Computed values

Calculations on B on Si's site next to interstitial Co in diamond cubic Si (Fd-3m) (charge 0, spin 1, about C3v symmetry, nucleus: Si with 1 B at 2.09 Å and 3 Si at 2.39 Å, 4.26 Å from the atom with the most spin) with r2SCAN on HSE06 geometries yield a net spin on the atom (in its Voronoi cell) of -0.002 electrons. Calculations on the O-vacancy pair (O_C–V_C) in 4H-SiC (4H polytype, charge -1, spin 1/2, on the hexagonal site of C and the quasi-cubic site of C, about Cs symmetry, nucleus: Si with 2 C at 2.19 to 2.20 Å and 3 Si at 2.30 to 2.42 Å, with the most spin) with HSE06 hybrid DFT yield a net spin on the atom (in its Voronoi cell) of 0.165 electrons, a net s spin on the atom (in its PAW sphere) of 0.082 electrons, a net p spin on the atom (in its PAW sphere) of 0.009 electrons and a net d spin on the atom (in its PAW sphere) of 0.009 electrons. Calculations on Au on Si's site in α-quartz SiO2 (P3221) (charge 0, spin 1/2, about C1 symmetry, nucleus: Au with 4 O at 1.88 to 1.92 Å, part of the defect, 1.88 Å from the atom with the most spin) with PBEsol on HSE06 geometries yield a net spin on the atom (in its Voronoi cell) of 0.262 electrons. Calculations on a Co dopant on a Hf site in monoclinic HfO2 (P21/c, no. 14) (charge -1, spin 2, about C1 symmetry, nucleus: Hf with 7 O at 2.04 to 2.26 Å, 3.81 Å from the atom with the most spin) with r2SCAN on HSE06 geometries yield a net spin on the atom (in its Voronoi cell) of 0.009 electrons. With r2SCAN on HSE06 geometries, we obtain for the Si-H pair (Si_N–H_i) in beta-Si3N4 (charge -1, spin 1/2, on the N site with 3 Si at a mean 1.74 Å, about C1 symmetry, nucleus: Si with 1 H at 1.57 Å and 3 Si at 2.14 to 2.22 Å, part of the defect and with the most spin) (remark: this charge is never the stable one) a net spin on the atom (in its Voronoi cell) of 0.255 electrons. Calculations on Al on Si's site next to a vacancy of N in Si2N2O (Cmc21) (charge +1, spin 1/2, about C1 symmetry, nucleus: Si with 1 O at 1.59 Å and 2 N at 1.69 to 1.70 Å, with the most spin) with HSE06 hybrid DFT (remark: this charge is never the stable one; not fully relaxed) yield a net spin on the atom (in its Voronoi cell) of 0.351 electrons, a net s spin on the atom (in its PAW sphere) of 0.027 electrons, a net p spin on the atom (in its PAW sphere) of 0.077 electrons and a net d spin on the atom (in its PAW sphere) of 0.017 electrons.